Computed values

RPBE on r²SCAN geometries predicts that solute Sn atoms in trinickel silicide (space group Pm$\bar{3}$m, #221) (chemical potentials bounded by the elemental phases or spontaneous vacancy formation, competing compounds not considered) (remark: the same calculation in r2SCAN missed its lab check; this route is in doubt) has a Ni-rich equilibrium activation enthalpy of diffusion via V_Ni, with its most stable site as the zero of energy of 4.02 eV and a Si-rich equilibrium activation enthalpy of diffusion via V_Ni, with its most stable site as the zero of energy of 1.40 eV.